DFT results

orthorhombic barium monosilicide (Cmcm), +3% (001) biaxial strain
functional: rSCAN
D(E) averaged from about 0.2 eV below to about 0.2 eV above EF: 0.317 states/eV per atom

orthorhombic Lu2PtCoC2 (Pmmm)
functional: r²SCAN
D(E) averaged from about 0.2 eV below to about 0.2 eV above EF: 0.423 states/eV per atom

hexagonal TaNbS2Te2 (P-6m2), +1.5% (0001) biaxial strain
functional: LDA
D(E) averaged from about 0.2 eV below to about 0.2 eV above EF: 0.837 states/eV per atom

monoclinic RhCu2Al6 (P2/m)
functional: WC
D(E) averaged from about 0.2 eV below to about 0.2 eV above EF: 0.322 states/eV per atom

orthorhombic MnNi3 (Pmmm)
functional: PBE
remark: doubtful
D(E) averaged from about 0.2 eV below to about 0.2 eV above EF: 1.208 states/eV per atom

trigonal TiVMoN3 (P3m1), at p = 6 GPa
functional: r²SCAN
D(E) averaged from about 0.2 eV below to about 0.2 eV above EF: 0.484 states/eV per atom

tetragonal Cu2Mn2PAs (P4mm)
functional: PBEsol
D(E) averaged from about 0.2 eV below to about 0.2 eV above EF: 0.331 states/eV per atom
maximum site-projected spin moment: 2.787 Bohr magnetons

CsCl-type NbRu
functional: r²SCAN
D(E) averaged from about 0.2 eV below to about 0.2 eV above EF: 1.566 states/eV per atom
average vF: 3.427 10⁵ m/s

cubic MgCuBi (F-43m), fixed MgNiBi cell
functional: PW91
D(E) averaged from about 0.2 eV below to about 0.2 eV above EF: 0.167 states/eV per atom
average vF: 8.057 10⁵ m/s

tetragonal Pt2NBr (P-4m2), fixed Pt2NI cell
functional: PBEsol
remark: doubtful
D(E) averaged from about 0.2 eV below to about 0.2 eV above EF: 0.429 states/eV per atom

orthorhombic In3GaP4 (Cmmm)
functional: r²SCAN
D(E) averaged from about 0.2 eV below to about 0.2 eV above EF: 0.506 states/eV per atom

rocksalt tin antimonide (Fm-3m)
functional: PBE
remark: doubtful: the k-mesh, or the interpolation on it, may be too coarse
D(E) averaged from about 0.2 eV below to about 0.2 eV above EF: 0.471 states/eV per atom
average vF: 13.08 10⁵ m/s

Cr3Si-type V3Ge, fixed V3Si cell
functional: rVV10
D(E) averaged from about 0.2 eV below to about 0.2 eV above EF: 1.541 states/eV per atom
maximum site-projected spin moment: 0.000 Bohr magnetons

monoclinic SnPtTe4 (P2/m), -3% (010) biaxial strain
functional: rev-vdW-DF2
remark: doubtful
D(E) averaged from about 0.2 eV below to about 0.2 eV above EF: 0.411 states/eV per atom
E_strain: 17.00 meV/atom

Ta3NbGe4 (Pmmm)
functional: PBEsol
D(E) averaged from about 0.2 eV below to about 0.2 eV above EF: 0.637 states/eV per atom

cubic manganese nickel nitride (Pm-3m), +1.5% strain applied along the [001] axis
functional: LDA (VWN)
D(E) averaged from about 0.2 eV below to about 0.2 eV above EF: 1.353 states/eV per atom
maximum site-projected spin moment: 0.000 Bohr magnetons

monoclinic Ti5CN4 (C2/m), -3% biaxial strain in (001), no Poisson relaxation
functional: PBEsol
D(E) averaged from about 0.2 eV below to about 0.2 eV above EF: 0.331 states/eV per atom
E_strain: 42.83 meV/atom
half-trace of the in-plane stress tensor (compression negative): -25.93 GPa

cubic silver (Fm-3m)
functional: SCAN
D(E) averaged from about 0.2 eV below to about 0.2 eV above EF: 0.264 states/eV per atom
average vF: 14.50 10⁵ m/s

rhombohedral InAlPBi (R3m)
functional: AM05
D(E) averaged from about 0.2 eV below to about 0.2 eV above EF: 0.225 states/eV per atom
average vF: 4.118 10⁵ m/s

rhombohedral Cu2HN (R3m)
functional: r2SCAN+rVV10
D(E) averaged from about 0.2 eV below to about 0.2 eV above EF: 0.128 states/eV per atom

NaLaTa2O6 (P4/mmm), -1% biaxial strain in the (110) plane
functional: PBEsol
D(E) averaged from about 0.2 eV below to about 0.2 eV above EF: 0.260 states/eV per atom
E_strain: 2.792 meV/atom
half-trace of the in-plane stress tensor (compression negative): -3.369 GPa

orthorhombic TaW3C2N2 (Pmm2), +2% biaxial strain in (001), no Poisson relaxation
functional: PBEsol
D(E) averaged from about 0.2 eV below to about 0.2 eV above EF: 0.226 states/eV per atom
E_strain: 24.79 meV/atom
half-trace of the in-plane stress tensor (compression negative): 18.56 GPa

hexagonal Pt6SnGeSi (P-6)
functional: PBE+SOC
D(E) averaged from about 0.2 eV below to about 0.2 eV above EF: 0.207 states/eV per atom

cubic CoNiAl (F-43m)
functional: LDA
D(E) averaged from about 0.2 eV below to about 0.2 eV above EF: 1.629 states/eV per atom
average vF: 1.629 10⁵ m/s
spin polarization near the Fermi level: -68.48 %
maximum site-projected spin moment: 1.090 Bohr magnetons

ferrous chloride, nanosheet
functional: MS2
D(E) averaged from about 0.2 eV below to about 0.2 eV above EF: 0.764 states/eV per atom
spin polarization near the Fermi level: -100 %
maximum site-projected spin moment: 3.505 Bohr magnetons

orthorhombic TiGeSi (F222)
functional: r²SCAN
D(E) averaged from about 0.2 eV below to about 0.2 eV above EF: 0.346 states/eV per atom

bcc Fe (Im-3m)
functional: PBE
D(E) averaged from about 0.2 eV below to about 0.2 eV above EF: 0.988 states/eV per atom
average vF: 3.820 10⁵ m/s
spin polarization near the Fermi level: 44.99 %
maximum site-projected spin moment: 2.284 Bohr magnetons
Voigt–Reuss–Hill shear modulus: 77.83 GPa
Young's modulus (Voigt–Reuss–Hill average): 204.5 GPa
measured: ordered moment 2.175 μB (α, for Fe, 300 K, spin moment), shear modulus 82 GPa (α, 293 K), Young's modulus 207 GPa (ingot iron)

orthorhombic Ti2HfCN2 (Imm2), -0.5% strain applied along the [100] axis
functional: LDA (VWN)
D(E) averaged from about 0.2 eV below to about 0.2 eV above EF: 0.361 states/eV per atom

PtCuAsS2 (Cmc21), +2.4% uniaxial strain along [010], other dimensions held
functional: PBEsol
remark: doubtful
D(E) averaged from about 0.2 eV below to about 0.2 eV above EF: 0.113 states/eV per atom

Re2SSe3, nanosheet
functional: r²SCAN
D(E) averaged from about 0.2 eV below to about 0.2 eV above EF: 0.260 states/eV per atom

hexagonal WMo3N4 (P-6m2)
functional: PBEsol
D(E) averaged from about 0.2 eV below to about 0.2 eV above EF: 0.356 states/eV per atom

hexagonal Ni3Pd (P63/mmc)
functional: PBE
remark: doubtful
D(E) averaged from about 0.2 eV below to about 0.2 eV above EF: 2.045 states/eV per atom